DFT results

Formula & Space group & System & Theory & Mean density of states in a window of roughly ±0.4 eV centred on E$_{F}$ [states/eV per atom] & Relative energy taking the C2/m atomic ordering with 40% unlike-species pairs as zero [meV/atom] \\
\hline
InSb2Se4 & Cm & Cm order & rev-vdW-DF2 & 0.344 & 3.255 \\